{"compound": "CaPt3Cu2", "space_group": "P6/mmm", "method": "PET-OMat-S (machine-learned potential)", "energy of formation [eV per atom]": -0.51}
{"compound": "Mo3Cu2Al", "space_group": "P4/mmm", "method": "PET-OMat-S (machine-learned potential)", "energy of formation [eV per atom]": 0.11}
{"compound": "BaAs2P", "space_group": "C2/m", "method": "LDA", "energy of formation [eV per atom]": -0.67}
{"compound": "HfZr2Ru3", "space_group": "P4/mmm", "method": "LDA", "remark": "doubtful: it includes the strain energy of another functional's geometry", "energy of formation [eV per atom]": -0.66}
{"compound": "double perovskite LiBa2ReO6", "space_group": "Fm-3m", "method": "RPA@r²SCAN", "energy of formation [eV per atom]": -2.55}
{"compound": "Hf3S4Se2", "space_group": "P3m1", "method": "rVV10", "energy of formation [eV per atom]": -1.56}
{"compound": "ZrTi2Co6Ge3", "space_group": "Immm", "method": "r²SCAN+rVV10", "energy of formation [eV per atom]": -0.51}
{"compound": "ordered AlP0.75As0.25", "space_group": "P-4m2", "method": "PBEsol", "energy of formation [eV per atom]": -0.54}
{"compound": "YAuSe2", "space_group": "R-3m", "method": "MACE-MPA-0 (machine-learned potential)", "energy of formation [eV per atom]": -1.16}
{"compound": "NbNi2", "space_group": "P6/mmm", "method": "LAK", "energy of formation [eV per atom]": -0.02}
{"compound": "TiMo3Ga2C2", "space_group": "P3m1", "method": "LDA", "energy of formation [eV per atom]": -0.40}
{"compound": "HgMg3S2Te2", "space_group": "Cm", "method": "PET-OMat-S (machine-learned potential)", "energy of formation [eV per atom]": -0.88}
{"compound": "KAlSe2", "space_group": "I-42d", "method": "PBEsol", "energy of formation [eV per atom]": -1.08}
{"compound": "NbWSnP", "space_group": "Imm2", "method": "r²SCAN+D3(BJ)-ATM", "energy of formation [eV per atom]": -0.18}
{"compound": "MgHg6Se5Te2", "space_group": "R3m", "method": "SevenNet-l3i5 (machine-learned potential)", "energy of formation [eV per atom]": -0.30}
{"compound": "BeCdSn2As4", "space_group": "I-4", "method": "PET-OMat-S+D3(BJ) (machine-learned potential)", "energy of formation [eV per atom]": -0.08}
{"compound": "Ag2Te2Se", "space_group": "C2/m", "method": "optB88-vdW", "energy of formation [eV per atom]": -0.02}
{"compound": "FeNi5Te6", "space_group": "R-3", "method": "SevenNet-0 (machine-learned potential)", "energy of formation [eV per atom]": -0.17}
{"compound": "YZrCu2In2", "space_group": "P-6m2", "method": "r2SCAN", "energy of formation [eV per atom]": -0.39}
{"compound": "Ga4AsSb3", "space_group": "I-42m", "method": "PBEsol+D3(BJ)", "remark": "doubtful: it includes the strain energy of another functional's geometry", "energy of formation [eV per atom]": -0.10}
{"compound": "defect chalcopyrite ZnAl2Se4", "method": "MS1", "energy of formation [eV per atom]": -0.89}
{"compound": "Mn2PtGe", "space_group": "P4/mmm", "method": "MS-B86bl", "energy of formation [eV per atom]": -0.35}
{"compound": "In6PAs4Sb", "space_group": "Pmm2", "method": "r²SCAN+D3(BJ)", "remark": "doubtful: it includes the strain energy of another functional's geometry", "energy of formation [eV per atom]": -0.32}
{"compound": "In3BN4", "space_group": "P-43m", "method": "RPA@r²SCAN", "energy of formation [eV per atom]": -0.01}